Q: What does r²SCAN give for AlSc3Zn2 (space group No. 164)?
A: The E_form is -0.45 eV atom⁻¹.